DFT results

With HSE06 on r²SCAN geometries, we obtain for a Ga atom (bonded to 4 O at 1.83 to 1.98 Å) in amorphous indium gallium zinc oxide with an atomic ratio of In:Ga:Zn = 4:1:1 (sample 4, generated by quenching, no defect introduced) (remark: such values missed their lab check; a learned potential made the glass) a ⁷¹Ga quadrupole coupling constant (C_Q) of -26.1 MHz.
Calculations on a Ga atom (bonded to 4 O; 3.25 Å from the defect) at an O vacancy (charge 0; the missing O was bonded to 3 Ga; nearest metals Ga at 1.6 Å, Ga at 1.6 Å, Ga at 2.4 Å, Ga at 3.2 Å and Zn at 3.4 Å) in amorphous indium gallium zinc oxide with an atomic ratio of In:Ga:Zn = 1:2:1 with r²SCAN (remark: such values missed their lab check; a learned potential made the glass) yield a ⁷¹Ga quadrupole coupling constant (C_Q) of -19.0 MHz and a quadrupolar asymmetry of 0.47.
With LAK on r²SCAN geometries, we obtain for a Ga atom (bonded to 4 O; to 5 O without the defect; 2.40 Å from the defect) at an O vacancy holding one H (charge -1; as H on metal; the missing O was bonded to 2 Ga and 1 Zn; nearest metals Ga at 1.8 Å, Zn at 2.0 Å, Ga at 2.4 Å, Zn at 2.5 Å and Zn at 3.1 Å) in amorphous indium gallium zinc oxide with an atomic ratio of In:Ga:Zn = 1:3:6 (remark: such values missed their lab check; a learned potential made the glass; it may ionize in a larger cell; metals trap two of the electrons, and in HSE06 such forms are almost never as stable as charge +1) a ⁷¹Ga quadrupole coupling constant (C_Q) of 24.7 MHz.
With r²SCAN, we obtain for a Ga atom (bonded to 4 O; 3.83 Å from the defect) at an O vacancy holding one H (charge -1; as H on metal; the missing O was bonded to 3 In; nearest metals In at 1.9 Å, In at 1.9 Å, In at 2.0 Å, Zn at 2.9 Å and Ga at 3.5 Å) in a-InGaZnO4 (cooling rate 3 K/ps) (remark: such values missed their lab check; a learned potential made the glass; metals trap two of the electrons, and in HSE06 such forms are almost never as stable as charge +1; includes a lasting rearrangement of the glass) a ⁷¹Ga quadrupole coupling constant (C_Q) of -17.7 MHz and a quadrupolar asymmetry of 0.76.
With r²SCAN, we obtain for a Ga atom (bonded to 4 O; 2.86 Å from the defect) at an O vacancy holding two H (charge 0; as two H on metals; the missing O was bonded to 3 Ga; nearest metals Ga at 1.7 Å, Ga at 1.9 Å, Ga at 2.1 Å, Ga at 2.9 Å and Ga at 3.2 Å) in amorphous Ga2O3 (remark: such values missed their lab check; a learned potential made the glass) a ⁷¹Ga quadrupole coupling constant (C_Q) of 25.7 MHz and a quadrupolar asymmetry of 0.50.
With LAK on r²SCAN geometries, we obtain for a Ga atom (bonded to 5 O at 1.84 to 2.05 Å) in amorphous In-Ga-Zn oxide (In:Ga:Zn = 2:2:1) (defect-free, quenched sample 7) (remark: such values missed their lab check; a learned potential made the glass) a ⁷¹Ga quadrupole coupling constant (C_Q) of -7.7 MHz.
Calculations on a Ga atom (bonded to 4 O at 1.79 to 1.86 Å) (the lower in coupling of 2 such) in amorphous indium gallium zinc oxide with an atomic ratio of In:Ga:Zn = 1:3:2 (sample 1, generated by quenching, no defect introduced) with r²SCAN (remark: such values missed their lab check; a learned potential made the glass) yield a ⁷¹Ga quadrupole coupling constant (C_Q) of -17.8 MHz and a quadrupolar asymmetry of 0.69.
With r²SCAN, we obtain for a Ga atom (bonded to 4 O at 1.82 to 1.87 Å) in amorphous indium gallium zinc oxide with an atomic ratio of In:Ga:Zn = 4:2:3 (sample 5, generated by quenching, no defect introduced) (remark: such values missed their lab check; a learned potential made the glass) a ⁷¹Ga quadrupole coupling constant (C_Q) of 13.0 MHz and a quadrupolar asymmetry of 0.62.
With LAK on r²SCAN geometries, we obtain for a Ga atom (bonded to 4 O at 1.85 to 1.88 Å) in amorphous indium gallium zinc oxide with an atomic ratio of In:Ga:Zn = 2:1:1 (sample 2, generated by quenching, no defect introduced) (remark: such values missed their lab check; a learned potential made the glass) a ⁷¹Ga quadrupole coupling constant (C_Q) of 6.0 MHz.
With r²SCAN, we obtain for a Ga atom (neighbours O at 1.81, 1.84, 1.86 and 1.91 Å; nearest metal Ga at 2.71 Å; 3.41 Å from the defect) at an O vacancy (charge +2; the missing O was bonded to 1 In and 2 Ga; nearest metals Ga at 2.1 Å, In at 2.1 Å, Ga at 2.2 Å, Ga at 2.6 Å and Ga at 3.4 Å) in amorphous indium gallium oxide with an atomic In:Ga ratio of 1:2 (remark: such values missed their lab check; a learned potential made the glass; includes a lasting rearrangement of the glass) a ⁷¹Ga quadrupole coupling constant (C_Q) of 29.5 MHz and a quadrupolar asymmetry of 0.29.
Calculations on a Ga atom (bonded to 4 O; 3.40 Å from the defect) at an O vacancy (charge 0; the missing O was bonded to 3 In; nearest metals In at 1.7 Å, In at 1.9 Å, In at 2.6 Å, Ga at 3.4 Å and Ga at 3.5 Å) in amorphous In-Ga oxide (In:Ga = 1:1) with r²SCAN (remark: such values missed their lab check; a learned potential made the glass) yield a ⁷¹Ga quadrupole coupling constant (C_Q) of 20.6 MHz and a quadrupolar asymmetry of 0.84.
With r²SCAN, we obtain for a Ga atom (bonded to 4 O; 3.49 Å from the defect) at interstitial H (charge -1; as a hydroxyl; nearest metals Ga at 2.5 Å, In at 2.7 Å, In at 3.0 Å, In at 3.0 Å and In at 3.3 Å) in amorphous indium gallium zinc oxide with an atomic ratio of In:Ga:Zn = 3:1:1 (remark: such values missed their lab check; a learned potential made the glass; it may ionize in a larger cell; metals trap two of the electrons, and in HSE06 such forms are almost never as stable as charge +1; includes a lasting rearrangement of the glass) a ⁷¹Ga quadrupole coupling constant (C_Q) of 12.6 MHz and a quadrupolar asymmetry of 0.81.
Calculations on a Ga atom (bonded to 4 O at 1.81 to 1.92 Å) in amorphous indium gallium oxide with an atomic In:Ga ratio of 2:1 (sample 1, generated by quenching, no defect introduced) with HSE06 on r²SCAN geometries (remark: such values missed their lab check; a learned potential made the glass) yield a ⁷¹Ga quadrupole coupling constant (C_Q) of -25.0 MHz.
Calculations on a Ga atom (bonded to 4 O; 2.43 Å from the defect) at an O vacancy holding two H (charge +2; as one H on metal and a hydroxyl; the missing O was bonded to 1 In, 1 Ga and 2 Zn; nearest metals In at 2.0 Å, Zn at 2.2 Å, Zn at 2.4 Å, Ga at 2.6 Å and Zn at 3.5 Å) in amorphous indium gallium zinc oxide with an atomic ratio of In:Ga:Zn = 1:1:2 with HSE06 on r²SCAN geometries (remark: such values missed their lab check; a learned potential made the glass; includes a lasting rearrangement of the glass) yield a ⁷¹Ga quadrupole coupling constant (C_Q) of -20.3 MHz.
With r²SCAN, we obtain for a Ga atom (bonded to 5 O; 3.43 Å from the defect) at an O vacancy holding one H (charge +1; as H on metal; the missing O was bonded to 3 Ga; nearest metals Ga at 1.8 Å, Ga at 2.0 Å, Ga at 2.0 Å, Zn at 3.2 Å and Ga at 3.4 Å) in amorphous gallium zinc oxide with an atomic Ga:Zn ratio of 5:1 (remark: such values missed their lab check; a learned potential made the glass; includes a lasting rearrangement of the glass; the sign means little, as η is near 1) a ⁷¹Ga quadrupole coupling constant (C_Q) of -20.8 MHz and a quadrupolar asymmetry of 0.99.
With LAK on r²SCAN geometries, we obtain for a Ga atom (bonded to 4 O at 1.83 to 1.90 Å) in amorphous gallium zinc oxide with an atomic Ga:Zn ratio of 2:1 (sample 2, generated by quenching, no defect introduced) (remark: such values missed their lab check; a learned potential made the glass) a ⁷¹Ga quadrupole coupling constant (C_Q) of -15.0 MHz.
Calculations on a Ga atom (bonded to 4 O; 3.99 Å from the defect) at an O vacancy holding one H (charge -1; as H on metal; the missing O was bonded to 1 Ga and 3 Zn; nearest metals Zn at 1.4 Å, Zn at 1.9 Å, Zn at 2.0 Å, Ga at 2.3 Å and Zn at 3.3 Å) in amorphous gallium zinc oxide with an atomic Ga:Zn ratio of 1:5 with r²SCAN (remark: such values missed their lab check; a learned potential made the glass; it may ionize in a larger cell; metals trap two of the electrons, and in HSE06 such forms are almost never as stable as charge +1) yield a ⁷¹Ga quadrupole coupling constant (C_Q) of 29.2 MHz and a quadrupolar asymmetry of 0.46.